Compound; Space group; Case; Method; κL ∥ a (within one 100 nm grain) [W m⁻¹ K⁻¹]; Lattice thermal conductivity along the b axis within a single 100 nm grain [W m⁻¹ K⁻¹]; c-axis κph within one 100 nm crystallite [W m⁻¹ K⁻¹]
monoclinic YWN3; Pm; at 300 K; DFT (r2SCAN); 9.1; 13; 7.7